DFT results

Calculations on PdSbO4 (Cmmm) with r²SCAN yield a states at Fermi level of 0.189 per eV per atom.
With r²SCAN+rVV10, we obtain for Pb3Bi24ThTe12Se12S4 (Cm) a states at Fermi level of 0.17 per eV per atom.
With r²SCAN, we obtain for Zr2NiTe4 (Pm) (treated as non-magnetic) a states at Fermi level of 0.078 per eV per atom.
Calculations on ThSmGe2 (Cmcm) with r²SCAN yield a states at Fermi level of 0.39 per eV per atom.